Computed values

calcium iridium indium germanide Ca$_{3}$IrIn$_{3}$Ge$_{2}$ [P-62m, #189] by hybrid DFT (HSE06) => calculated band gap E$_{g}$ 0.00 eV
cesium thorium plutonium sulfide Cs$_{4}$Th$_{3}$PuS$_{8}$ [R-3m, #166] by hybrid DFT (HSE06) => calculated band gap E$_{g}$ 0.00 eV
Cu$_{2}$ZrSe$_{2}$S [C2/m, #12] by hybrid DFT (HSE06) => calculated band gap E$_{g}$ 1.01 eV
VRuIrGa [F-43m] by DFT (r2SCAN) => calculated band gap E$_{g}$ 0.00 eV
HoNiO3 [Pnma] by hybrid DFT (HSE06) (remark: 4f levels left out) => calculated band gap E$_{g}$ 0.00 eV
manganese palladium tin antimonide Mn$_{2}$Pd$_{4}$SnSb [R-3m, #166] by DFT (r2SCAN) => calculated band gap E$_{g}$ 0.00 eV
magnesium platinum neptunium oxide Mg$_{2}$PtNpO$_{8}$ [Cmmm, #65] by hybrid DFT (HSE06) => calculated band gap E$_{g}$ 0.79 eV
BaSnPoO6 [P312] by hybrid DFT (HSE06) => calculated band gap E$_{g}$ 3.11 eV
RbCeMgCl6 [P-31c] by hybrid DFT (HSE06) => calculated band gap E$_{g}$ 4.85 eV
C$_{11}$H$_{18}$O$_{3}$ [P2$_{1}$, #4] by hybrid DFT (HSE06) => calculated band gap E$_{g}$ 5.67 eV
bismuth magnesium vanadium oxide BiMg$_{2}$VO$_{6}$ [Pnma, #62] by DFT (r2SCAN) => calculated band gap E$_{g}$ 3.73 eV
Sr2CoGe2 [C2/m] by DFT (r2SCAN) => calculated band gap E$_{g}$ 0.00 eV
RbCdSbF$_{6}$ [P3, #143] by hybrid DFT (HSE06) => calculated band gap E$_{g}$ 5.36 eV
calcium chromium cobalt carbide Ca$_{4}$CrCo$_{2}$C$_{5}$ [C2/m, #12] by hybrid DFT (HSE06) => calculated band gap E$_{g}$ 0.00 eV
Cs2PdI2Cl2 [Pmm2] by hybrid DFT (HSE06) => calculated band gap E$_{g}$ 2.20 eV
Ca$_{2}$Mn$_{2}$O$_{2}$SeS [Cm, #8] by hybrid DFT (HSE06) => calculated band gap E$_{g}$ 3.37 eV